Computed values

| compound | system | functional | remark | result |
|---|---|---|---|---|
| C on Si's site near the interface of SiO2 on the polar faces of 4H-SiC (model 3) | 0.8 Å into the 4H-SiC from interface 1, the Si face, (0001), of 4H-SiC against SiO2, at a site bonded to 3 C + 1 O | HSE06 | one site in one model; this method missed its lab check; includes rebonding | vertical level above valence band of 4H-SiC (charge -1 to 0) 1.25 eV; relaxation energy after the vertical transition (charge -1 to 0) 1.14 eV; mass-weighted displacement ΔQ between the charge states (0/-1) 12.0 amu^½ Å |
| near-interface carbon interstitial in Al₂O₃/4H-SiC(0001) | 1.0 Å into the amorphous Al2O3 from interface 1, the Si face, (0001), of 4H-SiC against Al2O3, bonded to 1 O + 1 Si at charge +2, bonded to 1 Al + 1 H + 1 O + 1 Si at charge -2 | HSE06 | one site in one model; the glass itself may hold the carrier; includes a wider rearrangement of the stack; the defect moves or rebonds away from this site; not converged with the cell's size; this method missed its lab check; includes rebonding | vertical level above valence band of 4H-SiC (charge -1 to -2) 3.36 eV; relaxation energy after the vertical transition (charge -1 to -2) 0.59 eV; vertical level above valence band of 4H-SiC (charge -2 to -1) 1.72 eV; relaxation energy after the vertical transition (charge -2 to -1) 1.05 eV; mass-weighted displacement ΔQ between the charge states (-1/-2) 8.2 amu^½ Å |